Calculated properties

Task: estimate the PW91 result for a (010)-oriented surface of TiSi (titanium monosilicide) (Cmmm) (4.1 Å thin film).
Answer: work function 3.65 eV

Q: What does DFT (PBE) give for a (100) film of MnP (manganese phosphide) (thickness ~8 Å, Te replacing the outermost P atoms)?
A: The work function is 4.41 eV.

Task: estimate the DFT (PBE) result for a (0001) film of NbSi2 (niobium disilicide) (thickness ~9 Å, Cr replacing the outermost Nb atoms).
Answer: work function 4.47 eV

Task: estimate the DFT (PBE) result for a (001)-oriented surface of MgPb (C2/m) (21.4 Å thin film).
Answer: work function 3.91 eV

Task: estimate the DFT (PBE) result for a (001)-oriented surface of body-centered cubic niobium metal (8.2 Å thin film).
Answer: work function 3.61 eV
As measured, the (001) surface of Nb (Im-3m) has a work function of 4.02 eV (bcc, single crystal, (001) face).

Q: What does DFT (PBEsol) give for a (100)-oriented surface of CoNiB2 (P21/m) (11.1 Å thin film)?
A: The work function is 5.18 eV.

Q: What does MS2 give for a (001)-oriented surface of rock-salt aluminum arsenide (7.9 Å thin film)?
A: The work function is 4.83 eV.

Task: estimate the DFT (PBE) result for a (11-20)-oriented surface of AgBiAsI (P3m1) (6.4 Å thin film).
Answer: work function 4.75 eV